First-principles data

Crystal; Space group; System; experiment; Theory; Remark; Result
Sr₆HfO₈; Fm-3m; -; -; DFT-HSE06; -; "electronic part of the relative permittivity (εel) 3.21; lowest optical phonon frequency at Γ 69 cm-1; highest zone-centre vibrational frequency including the LO shift 589 cm-1"
Mg2GeO4; Fd-3m; interstitial Ca; -; r²SCAN, against HSE06's band edges; -; "depth of the donor charge transition level from the CBM 1.98 eV; ionisation energy of the defect's deepest level with respect to the closer band edge 2.07 eV"
Bi₇Cd₁₆ScSb₈O₄₈; R3; -; -; r²SCANh; -; "calculated band gap with SOC 3.13 eV; theoretical density 7.78 g/cm^3; E_compound − E_competing phases 36 meV/atom"
24R-SiC; R3m; -; SiC (3C, F-43m): formation enthalpy = -62.7 kJ/mol (298 K); DFT-r2SCAN; -; formation energy from the elements -0.29 eV per atom
K₂Na₄Fe₂O₅; P4₂/mnm; neutral O monovacancy (V_O), O-rich; -; r²SCAN+U; -; ΔEf 4.50 eV
Cd₄TeSe₂S; I-42m; -; -; r²SCAN+rVV10; -; "degree of elongation of the equilibrium particle shape 1; flatness of the Wulff polyhedron 1.021; percentage of total facet area from the dominant form in the equilibrium morphology 65 %; area-weighted mean surface energy from the Wulff construction 0.46 J/m^2; formation energy at a particle size of 5 nm -0.571 eV per atom; particle sphericity from the Wulff construction 0.91"
RbGdW2O8; C2/c; -; -; r²SCAN+U; -; "theoretical density 7.51 g/cm^3; E_compound − E_competing phases -42 meV/atom"
MnCo₆Al₅; P-3m1; -; -; DFT-r2SCAN; -; formation energy from the elements -0.47 eV per atom
Sc8MgC5; C2/m; -; -; DFT-r2SCAN; the magnetic order is undecided; magnetic moment per atom 0.09 Bohr magnetons per atom
Ga₄SnSb₂Se; I-4; -; -; the study of doping limits (r²SCAN+rVV10, against HSE06's band edges); -; "p-type doping limit relative to the valence band maximum 0.23 eV; n-type doping limit below the conduction band minimum 0.38 eV"
(0001)-oriented Zr₃Ti₂Ga₃ surface; P6₃/mcm; -; -; DFT-r2SCAN; -; γ_surf 1.83 J/m^2
Zr₃V₃C; Fd-3m; -; -; DFT-r2SCAN; -; magnetic moment per atom 0.00 Bohr magnetons per atom